[LDA] La3PSe2 in Immm, (0 0 1) surface, d_slab = 19.2 Å: density of states within about 0.2 eV of the Fermi energy = 0.481 states/eV per atom
[MACE-MPA-0 (machine-learned potential)] H6LiNa2Rh in Fm-3m, (1 1 0) surface, d_slab = 7.6 Å: γ_surf = 0.53 J/m²
[LDA] Ca2Rh2Fe2As3P in C2: density of states within about 0.4 eV of the Fermi energy = 0.671 states/eV per atom
[r²SCAN] Co2AlSi2 in P-3m1, W substituting for Co, 1 in 12: density of states within about 0.4 eV of the Fermi energy = 0.382 states/eV per atom